First-principles data

V4Ru4Ir5 [I4/m], (101) surface, 10.5 Å film; r2SCAN; density of states within about 0.2 eV of the Fermi level 0.930 states/eV per atom
Ag3Br2Cl2 [P-1, no. 2]; vdW-DF2; density of states within about 0.2 eV of the Fermi level 0.864 states/eV per atom; shear modulus (Hill average) 5.56 GPa; Young's modulus (Hill average) 15.49 GPa; Poisson's ratio (Hill average) 0.393; longitudinal speed of sound in a polycrystal 2.569 km/s; transverse speed of sound in a polycrystal 1.077 km/s
AuSn4, (001) surface slab, thickness ≈ 10 Å; r2SCAN; density of states within about 0.2 eV of the Fermi level 0.418 states/eV per atom
Al3PtRu2 (101) surface [P4/mmm, no. 123], slab thickness = 11.4 Å; HSE06 (remark: doubtful); density of states within about 0.2 eV of the Fermi level 0.259 states/eV per atom
Au2CaIn (10-10) surface [P63/mmc, no. 194], slab thickness = 12.2 Å; optB88-vdW; density of states within about 0.2 eV of the Fermi level 0.508 states/eV per atom
Ga3Pd (100) surface [Cmcm, no. 63], slab thickness = 5.1 Å; HSE06 (remark: doubtful); density of states within about 0.2 eV of the Fermi level 0.333 states/eV per atom
Au6GeSr (11-20) surface [R-3m, no. 166], slab thickness = 10.3 Å; WC; density of states within about 0.2 eV of the Fermi level 0.278 states/eV per atom
Pd3Pt2Zn2 (100) surface [C2/m, no. 12], slab thickness = 13.1 Å; HSE06; density of states within about 0.2 eV of the Fermi level 0.509 states/eV per atom
Hf8Sn (100) surface [I4/mmm, no. 139], slab thickness = 18.9 Å; PBEsol; density of states within about 0.2 eV of the Fermi level 1.083 states/eV per atom
BaCu2Rh [R3m, no. 160]; HSE06; density of states within about 0.2 eV of the Fermi level 0.361 states/eV per atom; mean Fermi velocity 6.952 10⁵ m/s
Cu2Nb (10-11) surface [P6/mmm, no. 191], slab thickness = 10.5 Å; N12; density of states within about 0.2 eV of the Fermi level 0.477 states/eV per atom
PuRu2Si2 (100) surface [I4/mmm, no. 139], slab thickness = 4.1 Å; r2SCAN; density of states within about 0.2 eV of the Fermi level 1.088 states/eV per atom; spin polarisation near the Fermi level 37.62 %; largest spin moment on one atom 5.123 μB